## CaSe4Sn3 [Cmmm]
r2SCAN+rVV10 results
reflectivity (450 nm): 49 %
reflectivity (550 nm): 47 %
reflectivity (633 nm): 46 %
reflectivity (650 nm): 45 %

## Al2InY2 [P4/mbm]
r²SCAN results
reflectivity (450 nm): 49 %
reflectivity (550 nm): 53 %
reflectivity (633 nm): 53 %
reflectivity (650 nm): 53 %

## Pd7Sb2Zn [I4/mmm]
r²SCAN results
reflectivity (450 nm): 56 %
reflectivity (550 nm): 60 %
reflectivity (633 nm): 62 %
reflectivity (650 nm): 63 %

## Ba3Mg2In9 [Immm]
r²SCAN results
reflectivity (450 nm): 64 %
reflectivity (550 nm): 64 %
reflectivity (633 nm): 63 %
reflectivity (650 nm): 63 %

## AuIn2La [I4/mmm]
r²SCAN results
reflectivity (450 nm): 57 %
reflectivity (550 nm): 69 %
reflectivity (633 nm): 73 %
reflectivity (650 nm): 74 %

## Mg3Ni [Pnma]
r²SCAN results
reflectivity (450 nm): 73 %
reflectivity (550 nm): 72 %
reflectivity (633 nm): 69 %
reflectivity (650 nm): 69 %

## CaSn2Zn2 [C2/m]
r²SCAN results
reflectivity (450 nm): 62 %
reflectivity (550 nm): 58 %
reflectivity (633 nm): 62 %
reflectivity (650 nm): 62 %

## P4TiW3 [Pm]
r²SCAN results
reflectivity (450 nm): 45 %
reflectivity (550 nm): 50 %
reflectivity (633 nm): 54 %
reflectivity (650 nm): 54 %

## CMoTa [C2/m]
r²SCAN results
reflectivity (450 nm): 49 %
reflectivity (550 nm): 52 %
reflectivity (633 nm): 54 %
reflectivity (650 nm): 55 %

## In3Sc2Zn [Fmmm]
r²SCAN results
reflectivity (450 nm): 50 %
reflectivity (550 nm): 52 %
reflectivity (633 nm): 55 %
reflectivity (650 nm): 55 %

## Ag6S2Te [C2/m]
r2SCAN+rVV10 results
reflectivity (450 nm): 30 %
reflectivity (550 nm): 33 %
reflectivity (633 nm): 36 %
reflectivity (650 nm): 37 %

## MgAg8Au2 [C2/m]
r²SCAN results
reflectivity (450 nm): 74 %
reflectivity (550 nm): 92 %
reflectivity (633 nm): 93 %
reflectivity (650 nm): 94 %

## HfIrPdTi [F-43m]
r²SCAN results
reflectivity (450 nm): 26 %
reflectivity (550 nm): 41 %
reflectivity (633 nm): 53 %
reflectivity (650 nm): 55 %

## AgCa2Pt3Sn4 [P-4m2]
r²SCAN results
reflectivity (450 nm): 46 %
reflectivity (550 nm): 60 %
reflectivity (633 nm): 64 %
reflectivity (650 nm): 64 %

## Cu3La2Sn [Fmmm]
r²SCAN results
reflectivity (450 nm): 46 %
reflectivity (550 nm): 51 %
reflectivity (633 nm): 56 %
reflectivity (650 nm): 56 %

## Sc6Se5Sn [C2/m]
r²SCAN results
reflectivity (450 nm): 36 %
reflectivity (550 nm): 39 %
reflectivity (633 nm): 35 %
reflectivity (650 nm): 34 %